First-principles data

compound & system & method & remark & result \\
\hline
cluster of 4 molybdenum atoms on the ruthenium (0001) surface with a quarter monolayer of oxygen ordered (2×2) in hcp hollow sites & most stable 3D or vertical isomer & r2SCAN+rVV10 & the slab's magnetism may be an artefact & minimum Mo-Mo interatomic distance in the cluster 2.31 angstrom; distance to the nearest surface O atom 2.02 angstrom; Bader net charge on the supported cluster (positive = electron-deficient) 1.74 e; m$_s$ of the cluster (Hirshfeld, net) 0.0 μB; E$_{adh}$ (vs. isolated cluster at its as-adsorbed geometry, positive if bound) 10.47 eV \\
supported Mo_5 cluster on θ-TaN(0001) terminated by a complete NH layer at the next N positions & most favorable lying-down configuration & DFT (PBEsol) & an idealized termination & minimum Mo-Mo interatomic distance in the cluster 2.15 angstrom; distance to the nearest surface N atom 2.08 angstrom; Bader net charge on the supported cluster (positive = electron-deficient) 1.97 e; m$_s$ of the cluster (Hirshfeld, net) 1.3 μB; E$_{adh}$ (vs. isolated cluster at its as-adsorbed geometry, positive if bound) 4.48 eV \\
6-atom Mo cluster on α-cristobalite SiO$_2$(101) at 4.9 Cl nm⁻² & most stable 3D or vertical isomer & r2SCAN+rVV10 & - & minimum Mo-Mo interatomic distance in the cluster 2.19 angstrom; distance to the nearest surface Cl atom 2.57 angstrom; Bader net charge on the supported cluster (positive = electron-deficient) 0.15 e; m$_s$ of the cluster (Hirshfeld, net) 0.0 μB; E$_{adh}$ (vs. isolated cluster at its as-adsorbed geometry, positive if bound) 1.64 eV \\
Mo_2 cluster on the clean TiN(100) surface & most favorable lying-down configuration & r2SCAN+rVV10 & - & minimum Mo-Mo interatomic distance in the cluster 2.11 angstrom; distance to the nearest surface N atom 2.04 angstrom; Bader net charge on the supported cluster (positive = electron-deficient) 0.00 e; m$_s$ of the cluster (Hirshfeld, net) 1.0 μB; E$_{adh}$ (vs. isolated cluster at its as-adsorbed geometry, positive if bound) 3.79 eV \\
2-atom Mo cluster on Si(100)-(2×1):H with one H on each dimer atom & best structure found, including reacted configurations & r2SCAN+rVV10 & it reacts with the surface, and a lower structure may well be missing & minimum Mo-Mo interatomic distance in the cluster 2.22 angstrom; distance to the nearest surface H atom 1.70 angstrom; Bader net charge on the supported cluster (positive = electron-deficient) 1.22 e; m$_s$ of the cluster (Hirshfeld, net) 0.0 μB; E$_{adh}$ (vs. isolated cluster at its as-adsorbed geometry, positive if bound) 3.91 eV \\
5-atom Mo nucleus on a Pt(111) substrate & most favorable lying-down configuration & r2SCAN+rVV10 & the program warned about an electronic state & minimum Mo-Mo interatomic distance in the cluster 2.37 angstrom; distance to the nearest surface Pt atom 2.53 angstrom; Bader net charge on the supported cluster (positive = electron-deficient) 2.70 e; m$_s$ of the cluster (Hirshfeld, net) 0.5 μB; E$_{adh}$ (vs. isolated cluster at its as-adsorbed geometry, positive if bound) 16.82 eV \\
Mo_4 adsorbed on pristine CoSi$_2$(111) with an outermost Si-Co-Si trilayer & most favorable lying-down configuration & r2SCAN+rVV10 & the flat form isn't level & minimum Mo-Mo interatomic distance in the cluster 2.55 angstrom; distance to the nearest surface Si atom 2.38 angstrom; Bader net charge on the supported cluster (positive = electron-deficient) 0.95 e; m$_s$ of the cluster (Hirshfeld, net) 2.6 μB; E$_{adh}$ (vs. isolated cluster at its as-adsorbed geometry, positive if bound) 15.89 eV \\
adsorbed Mo cluster of size n = 4 on an isolated MoS$_2$ monolayer with a 1/16 fraction of S vacancies in its top S plane & most stable 3D or vertical isomer & r2SCAN+rVV10 & - & minimum Mo-Mo interatomic distance in the cluster 2.16 angstrom; distance to the nearest surface S atom 2.42 angstrom; Bader net charge on the supported cluster (positive = electron-deficient) 1.30 e; m$_s$ of the cluster (Hirshfeld, net) 0.2 μB; E$_{adh}$ (vs. isolated cluster at its as-adsorbed geometry, positive if bound) 7.54 eV \\